We ran r2SCAN+rVV10 on a neutral Cl-on-Pd antisite in PdSe6Cl2 (space group P21/c) (36-atom cell) and found that its average outward movement of the atoms coordinating the defect site is 0.369 angstrom and its maximum host-atom displacement Δr_max is 0.844 angstrom. We ran hybrid DFT (HSE06) on a neutral Na-on-In antisite in NaInGe2O6 (space group C2/c) (40-atom cell) and found that its average outward movement of the atoms coordinating the defect site is 0.107 angstrom and its maximum host-atom displacement Δr_max is 0.218 angstrom. When a neutral missing O atom (VO) (site 2 of 5) in monoclinic Sc2HfSiO7 (space group Cm) (cell size N_atoms = 44) is calculated with hybrid DFT (HSE06), the average outward movement of the atoms coordinating the defect site is -0.020 angstrom and the maximum host-atom displacement Δr_max is 0.119 angstrom. We ran DFT (r2SCAN) on a neutral Lu-on-Na antisite in NaCaLuH6 (space group P-6) (54-atom cell) (remark: doubtful: the result may have an error that comes from the set-up or the analysis) and found that its average outward movement of the atoms coordinating the defect site is -0.098 angstrom. We ran DFT (r2SCAN) on a neutral Fe antisite on the Bi site (FeBi) (site 2 of 3) in monoclinic LaBi3Fe4O12 (space group Pm) (cell size N_atoms = 40) and found that its average outward movement of the atoms coordinating the defect site is -0.100 angstrom and its maximum host-atom displacement Δr_max is 0.435 angstrom. We ran DFT (r2SCAN) on a neutral Cd vacancy (site 2 of 2) in CaCd3O4 (space group P4/mmm) (32-atom cell) and found that its average outward movement of the atoms coordinating the defect site is 0.156 angstrom and its maximum host-atom displacement Δr_max is 0.176 angstrom. When a neutral Ni antisite on the Pd site (NiPd) (next to 3 Ni and 9 Pd) in rhombohedral Pd4Ni (space group R-3m) (cell size N_atoms = 35) is calculated with DFT (r2SCAN), the average outward movement of the atoms coordinating the defect site is -0.039 angstrom and the maximum host-atom displacement Δr_max is 0.075 angstrom. When a neutral missing O atom (VO) (next to 2 Mg and 2 Zn) in monoclinic Mg2CdZn2O5 (space group C2) (cell size N_atoms = 30) is calculated with DFT (r2SCAN), the average outward movement of the atoms coordinating the defect site is -0.079 angstrom and the maximum host-atom displacement Δr_max is 0.235 angstrom. When a neutral Mn antisite on the Cr site (MnCr) in orthorhombic MnCr2TeO8 (space group Cmmm) (cell size N_atoms = 24) is calculated with DFT (r2SCAN) (remark: not the ground state), the average outward movement of the atoms coordinating the defect site is -0.026 angstrom and the maximum host-atom displacement Δr_max is 0.043 angstrom. When a neutral missing Al atom (VAl) (site 4 of 4) in rhombohedral CdAl4P4Se (space group R3m) (cell size N_atoms = 40) is calculated with DFT (r2SCAN), the average outward movement of the atoms coordinating the defect site is 0.177 angstrom and the maximum host-atom displacement Δr_max is 0.285 angstrom. We ran DFT (r2SCAN) on a neutral missing Si atom (VSi) (site 4 of 7) in monoclinic Sn2Ge3Si7 (space group Pm) (cell size N_atoms = 24) and found that its average outward movement of the atoms coordinating the defect site is -0.262 angstrom and its maximum host-atom displacement Δr_max is 0.338 angstrom. When a neutral Ag antisite on the Au site (AgAu) in orthorhombic Pd5Au2Ag (space group Pbam) (cell size N_atoms = 32) is calculated with DFT (r2SCAN), the average outward movement of the atoms coordinating the defect site is -0.001 angstrom and the maximum host-atom displacement Δr_max is 0.011 angstrom. When a neutral Pd antisite on the W site (PdW) in orthorhombic WPd2 (space group Immm) (cell size N_atoms = 27) is calculated with DFT (r2SCAN), the average outward movement of the atoms coordinating the defect site is 0.026 angstrom and the maximum host-atom displacement Δr_max is 0.049 angstrom. When a neutral missing Y atom (VY) in rhombohedral YScN2 (space group R-3m) (cell size N_atoms = 28) is calculated with DFT (r2SCAN), the average outward movement of the atoms coordinating the defect site is 0.159 angstrom and the maximum host-atom displacement Δr_max is 0.161 angstrom. We ran DFT (r2SCAN) on a neutral Si-on-Pd antisite (5-fold site) in Sc2IrPd3Si4 (space group P-4m2) (40-atom cell) and found that its average outward movement of the atoms coordinating the defect site is 0.010 angstrom and its maximum host-atom displacement Δr_max is 0.081 angstrom. When a neutral Cd antisite on the Hg site (CdHg) (next to 4 S) in orthorhombic Cd5Hg2S6Se (space group Imm2) (cell size N_atoms = 28) is calculated with DFT (r2SCAN), the average outward movement of the atoms coordinating the defect site is -0.020 angstrom and the maximum host-atom displacement Δr_max is 0.025 angstrom. When a neutral Ti-on-Ta antisite (site 3 of 4) in Ti3Ta4NbC4 (space group P3m1) (48-atom cell) is calculated with DFT (r2SCAN), the average outward movement of the atoms coordinating the defect site is -0.004 angstrom and the maximum host-atom displacement Δr_max is 0.015 angstrom. We ran DFT (r2SCAN) on a neutral Ga antisite on the Sc site (GaSc) (next to 3 N) in trigonal Sc4Ga2CN (space group P-3m1) (cell size N_atoms = 32) and found that its average outward movement of the atoms coordinating the defect site is 0.188 angstrom and its maximum host-atom displacement Δr_max is 0.306 angstrom. We ran DFT (r2SCAN) on a neutral missing Zn atom (VZn) (site 1 of 6) in monoclinic ordered Hg0.25Zn0.75S (space group Pm) (cell size N_atoms = 32) and found that its average outward movement of the atoms coordinating the defect site is -0.049 angstrom and its maximum host-atom displacement Δr_max is 0.247 angstrom. We ran DFT (r2SCAN) on a neutral Al antisite on the Zr site (Al(Zr)) in rhombohedral Zr2VAl3 (space group R-3m) (cell size N_atoms = 24) and found that its average outward movement of the atoms coordinating the defect site is 0.012 angstrom and its maximum host-atom displacement Δr_max is 0.072 angstrom. When a neutral missing Hg atom (VHg) in cubic ordered Hg0.75Zn0.25S (space group P-43m) (cell size N_atoms = 32) is calculated with DFT (r2SCAN), the average outward movement of the atoms coordinating the defect site is -0.172 angstrom and the maximum host-atom displacement Δr_max is 0.195 angstrom. When a neutral missing La atom (VLa) in tetragonal La6YSe8 (space group I4/mmm) (cell size N_atoms = 30) is calculated with DFT (r2SCAN), the average outward movement of the atoms coordinating the defect site is 0.000 angstrom and the maximum host-atom displacement Δr_max is 0.042 angstrom. We ran DFT (r2SCAN) on a neutral missing Sr atom (VSr) in hexagonal SrZn3Ga2 (space group P6/mmm) (cell size N_atoms = 36) and found that its average outward movement of the atoms coordinating the defect site is -0.011 angstrom and its maximum host-atom displacement Δr_max is 0.416 angstrom. We ran DFT (r2SCAN) on a neutral In vacancy in InGa3AsSb3 (space group Pmm2) (32-atom cell) and found that its average outward movement of the atoms coordinating the defect site is -0.337 angstrom and its maximum host-atom displacement Δr_max is 0.543 angstrom.